First-principles data

Within HSE12, CoRuAg$_3$Cu$_3$ (space group No. 10) is found to have a D(E) averaged from about 0.4 eV below to about 0.4 eV above E$_F$ of 0.278 states/eV per atom, an electron spin polarization in an energy window around E$_F$ of -5.93 % and a maximum spin magnetic moment on a single atom of 2.308 Bohr magnetons.

Within GGA-PBEsol, Sc substituting for Ca in Ca2Ni3GaSi4 (space group P-4m2) (1 in 8) is found to have a ΔE$_{sub}$ of -0.64 eV.

A neutral Nb-on-Br antisite (site 1 of 3) in Cs5Nb2S4Br9 (space group Immm) (40-atom cell) was studied in HSE, where its mean outward displacement of first-shell atoms from the defect site equals 0.101 Å and its largest displacement of a host atom equals 0.140 Å.

Within r²SCAN, the Co$_3$Ni (100) surface (space group No. 59) (7.9 Å film) is found to have a net spin moment of 1.53 μ_B/atom.